slab model of the tetragonal Hf0.5Zr0.5O2 (112) surface (P42/nmc, free-standing, 8 cation layers), indices defined for lattice constants 3.6, 3.6, 5.2 Å, hafnium and zirconium occupying alternate planes, nothing adsorbed | r2SCAN+rVV10 (remark: not checked against measurements; the film left that phase as it relaxed, and what it became depends on the search; the k-mesh can miss a band edge) | ionisation energy (mean of both faces): 5.84 eV | electron affinity (mean of both faces): 1.82 eV | calculated band gap (counting any surface states): 4.0 eV
slab model of the tetragonal ZrO2 (001) surface (P42/nmc, free-standing, 6 cation layers), H2O adsorbed on both surfaces at 3 per 26 Å² each, indexed to lattice parameters 3.6, 3.6 and 5.2 Å | one-shot HSE06 on r2SCAN+rVV10 orbitals and geometries (remark: not checked against measurements; the film left that phase as it relaxed, and what it became depends on the search; some molecules are loosely bound and turn easily; sensitive to the arrangement of H; the k-mesh can miss a band edge) | ionisation energy (face with the higher vacuum level): 6.35 eV | ionisation energy (face with the lower vacuum level): 6.15 eV | electron affinity (face with the higher vacuum level): 0.79 eV | electron affinity (face with the lower vacuum level): 0.59 eV | calculated band gap (counting any surface states): 5.6 eV
free-standing (101) slab of polar orthorhombic (Pca21) HfO2 with 3 cation layers, without surface passivation, polar axis along [001], surfaces designated by the film's polarization as cut | HSE06 on r2SCAN+rVV10 geometries (remark: not checked against measurements; the film left that phase as it relaxed, and what it became depends on the search; the k-mesh can miss a band edge) | ionisation energy (polarization's positive face): 7.86 eV | ionisation energy (polarization's negative face): 7.85 eV | electron affinity (polarization's positive face): 2.89 eV | electron affinity (polarization's negative face): 2.88 eV | calculated band gap (counting any surface states): 5.0 eV